Simulation summary

InAl4P4As [Imm2, no. 44], neutral P-site vacancy (V_{P}) (site 2 of 4), supercell size: 30 atoms | LDA (remark: doubtful) | net spin moment of the cell 0.160 μB | largest spin moment on one atom 0.011 μB
Y3BiO7 [P-1, no. 2], Ge replacing Bi (Ge_{Bi}) (site 2 of 2), substituted fraction x = 1/4 | r2SCAN+D3(BJ) | net spin moment of the cell 1 μB | largest spin moment on one atom 0.221 μB